DFT results

With r2SCAN+rVV10, we obtain for AgCdAlTe3 [Cm] an elastic constant (C44) of 17.8 GPa, an elastic constant (C55) of 16.7 GPa, an elastic constant (C66) of 10.6 GPa, an elastic constant (C15) of -2.1 GPa, an elastic constant (C25) of -4.9 GPa and an elastic constant (C35) of 6.3 GPa.
Calculations on Ce2Cu2O2TeSe [P4mm] with DFT-r2SCAN yield a sizes of spin moments (with spin-orbit coupling, Ce) of 0.92 μB and a net spin moment (with spin-orbit coupling) of 1.98 μB per formula unit.
With r2SCAN+rVV10, we obtain for CsLiZrSe3 [P21/m] a distance to the next valence band of 0.00 eV.
With DFT-r2SCAN, we obtain for SrPtAuIn2 [P4/nmm] an electrons per atom (filled shells, Pt 5d) of 9.2, a band centre from the Fermi level (filled shells, Pt 5d) of -3.13 eV, an electrons per atom (filled shells, Au 5d) of 9.7, a band centre from the Fermi level (filled shells, Au 5d) of -4.77 eV, an electrons per atom (filled shells, In 5s) of 1.4 and a band centre from the Fermi level (filled shells, In 5s) of -5.70 eV.
Calculations on LaPdPtGa2 [P4/nmm] with DFT-r2SCAN yield a density of 9.84 g/cm³.
With DFT-r2SCAN, we obtain for SrCa3Pt [Cm] a mean Bader basin volume (Sr) of 31.4 Å³, a mean Bader basin volume (Ca) of 29.9 Å³ and a mean Bader basin volume (Pt) of 54.8 Å³.
Calculations on RuBi4 [P4/nbm] with r2SCAN+rVV10 yield a mean interband ε2 from 800 to 2500 nm of 41.
With r2SCAN+rVV10, we obtain for C10H14Cd2Cl4CuN4O8 [P-1] an electron density of states mass of 14 m_e, an effective density of conduction states at 300 K of 1.4e+21 per cm³, a distance to the next conduction band of its spin of 0.38 eV, a distance to the conduction bottom of the other spin of 0.37 eV, a hole mass within layers of 49 m_e and a hole density of states mass of 10 m_e.